- monoclinic BiSb11 in Cm: r2SCAN+rVV10 electrons per atom (filled shells, Bi 6s) 1.9, band centre from the Fermi level (filled shells, Bi 6s) -11.33 eV, electrons per atom (filled shells, Bi 6p) 3.0, band centre from the Fermi level (filled shells, Bi 6p) -3.35 eV, electrons per atom (filled shells, Sb 5s) 1.8, band centre from the Fermi level (filled shells, Sb 5s) -9.51 eV